Computed values

We ran revTPSS on Y2Cr2C3 (C2/m, no. 12) (remark: doubtful: it includes the strain energy of another functional's geometry) and found that its ΔEf is -0.4 eV atom⁻¹.
When W2Mo5Co (Pmmm) is calculated with PET-OMat-S (machine-learned potential), the ΔEf is 0.1 eV atom⁻¹.
We ran MACE-MPA-0 (machine-learned potential) on ZrW2CrN2 (P4mm, no. 99) and found that its ΔEf is -0.6 eV atom⁻¹.
We ran r2SCAN on NaPbLaBr6 (P3, no. 143) and found that its ΔEf is -1.9 eV atom⁻¹.
We ran optPBE-vdW on ZrSnTe4 (Imm2, no. 44) and found that its ΔEf is -0.5 eV atom⁻¹.
When Mg2Ge2S3Se (R-3m) is calculated with PET-OMat-S (machine-learned potential), the ΔEf is -0.8 eV atom⁻¹.
We ran LDA on Cs2CdSbH (P21/m, no. 11) (remark: doubtful: it includes the strain energy of another functional's geometry) and found that its ΔEf is -0.4 eV atom⁻¹.
When BaCaNi2Si2 (P4mm, no. 99) is calculated with HSE06 (remark: doubtful: it includes the strain energy of another functional's geometry), the ΔEf is -0.5 eV atom⁻¹.
We ran AM05 on Ni7Si (Fm-3m, no. 225) (remark: doubtful: it includes the strain energy of another functional's geometry) and found that its ΔEf is -0.2 eV atom⁻¹.
We ran r2SCAN on Hg2Zn3Se4Te (R3m) and found that its ΔEf is -0.5 eV atom⁻¹.
When Hf2Co3Si4 (P-3m1) is calculated with PBEsol, the ΔEf is -0.5 eV atom⁻¹.
When Au3Sn (I4/mmm, no. 139) is calculated with optB86b-vdW, the ΔEf is -0.1 eV atom⁻¹.
We ran r2SCAN+rVV10 on Ti8SiC3 (R-3m, no. 166) and found that its ΔEf is -0.5 eV atom⁻¹.
When NpB2C (R-3m, no. 166) is calculated with PET-OMat-S (machine-learned potential), the ΔEf is -0.3 eV atom⁻¹.
We ran r2SCAN on BaAuP (I-4m2, no. 119) and found that its ΔEf is -1.0 eV atom⁻¹.
When RhPt6Ag3 (P3m1, no. 156) is calculated with AM05 (remark: doubtful: it includes the strain energy of another functional's geometry), the ΔEf is 0.0 eV atom⁻¹.
We ran OFR2 on PbHgSSe (P2/m, no. 10) (remark: doubtful: it includes the strain energy of another functional's geometry) and found that its ΔEf is -0.3 eV atom⁻¹.
When Ce2RhCuGe4 (Amm2, no. 38) is calculated with SevenNet-0 (machine-learned potential), the ΔEf is -0.7 eV atom⁻¹.
We ran LAK on SrBaAs (I4/mmm) (remark: doubtful: it includes the strain energy of another functional's geometry) and found that its ΔEf is -0.9 eV atom⁻¹.
When Cd5BeSe4Te2 (P3m1) is calculated with SOGGA, the ΔEf is -0.4 eV atom⁻¹.
We ran r2SCAN on ordered Mg0.875Cd0.125 (P-6m2, no. 187) and found that its ΔEf is 0.0 eV atom⁻¹.
When Sr2UMgO6 (Fm-3m, no. 225) is calculated with r2SCAN, the ΔEf is -3.3 eV atom⁻¹.
When KAg2AsCl6 (R-3, no. 148) is calculated with r2SCAN, the ΔEf is -1.0 eV atom⁻¹.
We ran r2SCAN+rVV10 on GaNCl (C2/m, no. 12) (remark: doubtful) and found that its ΔEf is -0.5 eV atom⁻¹.
When Ru2NiAgAl6 (Amm2, no. 38) is calculated with HSE06, the ΔEf is -0.6 eV atom⁻¹.
We ran PET-OMat-S (machine-learned potential) on Au3Ge (P63/mmc, no. 194) and found that its ΔEf is 0.0 eV atom⁻¹.
When carbon diselenide (P42/mnm, no. 136) is calculated with RPA@r2SCAN, the ΔEf is 0.7 eV atom⁻¹.
When Ni2PtAl3 (P3m1, no. 156) is calculated with PBEsol, the ΔEf is -0.4 eV atom⁻¹.
We ran PBEsol on FeRh4ZnSn2 (P4/mmm, no. 123) (remark: not the ground state) and found that its ΔEf is -0.4 eV atom⁻¹.
We ran r2SCAN on EuCu2Al (R-3m, no. 166) and found that its ΔEf is -0.3 eV atom⁻¹.
We ran r2SCAN on MgZrPd2 (Fm-3m, no. 225) and found that its ΔEf is -0.7 eV atom⁻¹.
When Cs2Na2HfSe4 (C222, no. 21) is calculated with vdW-DF3-opt1 (remark: doubtful: it includes the strain energy of another functional's geometry), the ΔEf is -1.3 eV atom⁻¹.